crystal, symmetry, case, functional, remark, substitution energy E_sub [eV]
Mg3Nb6O11, P-3m1, "Lu substituting for Mg (6-fold site), 1 in 6", MACE-MPA-0 (machine-learned potential), -, -1.28
delafossite InCuO₂, R3̄m, "Gd_In center, 1 in 7", SCAN+rVV10, doubtful: it includes the strain energy of another functional's geometry, -4.32
tetragonal CuRbC₂, P4₂/mmc, "Ge_C center, 1 in 16", HSE06, doubtful: it includes the strain energy of another functional's geometry, 2.50
monoclinic Al₂Ga₃In₃Sb₈, Cm, "Si_Ga center (site 1 of 3), 1 in 9", PET-OMAD-S+D3(BJ) (machine-learned potential), -, 0.77